First-principles data

* S–Zr pair (neutral atoms, isolated), lowest electronic state found, the interaction energy over the bare nuclei's repulsion: scalar-relativistic r2SCAN (remark: not checked against measurements; r2SCAN's free Zr atom has a configuration that isn't the lowest in CCSD(T)) interatomic screening function at 0.9 Å separation 0.0177, interatomic screening function at 1 Å separation 0.0126, interatomic screening function at 1.1 Å separation 0.00887, interatomic screening function at 1.2 Å separation 0.00618, interatomic screening function at 1.3 Å separation 0.00425, interatomic screening function at 1.4 Å separation 0.00277
* Fe–Pd pair (neutral atoms, isolated), lowest electronic state found, the interaction energy over the bare nuclei's repulsion: scalar-relativistic r2SCAN (remark: not checked against measurements) interatomic screening function at 1.3 Å separation 0.00205, interatomic screening function at 1.4 Å separation 0.00130, interatomic screening function at 1.5 Å separation 0.000773, interatomic screening function at 1.6 Å separation 0.000395, interatomic screening function at 1.8 Å separation -5.74e-05, interatomic screening function at 2 Å separation -0.000260